DFT results

| Formula | Method | Remark | Work of separation per unit area [J/m^2] |
|---|---|---|---|
| the Σ3 (331)/(5 5 11)[1-10] asymmetric tilt grain boundary in diamond-cubic Si | HSE06 | not checked against measurements; may not be converged | 2.96 |
| Σ5 (740)/(810)[001] asymmetric tilt boundary in an fcc Al bicrystal | RPBE | not checked against measurements | 1.35 |
| (115)[1-10] symmetrical tilt grain boundary in C11b MoSi2 | PBEsol | not checked against measurements | 3.69 |
| Σ31 (651)[-111] symmetric tilt grain boundary in fcc Ir | PBEsol | not checked against measurements | 4.82 |